zinc blende Si0.5Ge0.5 [F-43m], F interstitial defect, an ordered alloy, charge 0, spin 1/2, about Cs symmetry, nucleus: Ge with 1 F at 2.20 Å and 3 Si at 2.36 Å, with the most spin / HSE06 hybrid DFT (remark: this charge is never the stable one; the isotropic part lacks core polarization) / ⁷³Ge A-tensor principal component with the smallest absolute value: -61.8 MHz / ⁷³Ge A-tensor principal component (second largest in magnitude): -61.8 MHz / principal component of A(⁷³Ge) with the largest absolute value: -111 MHz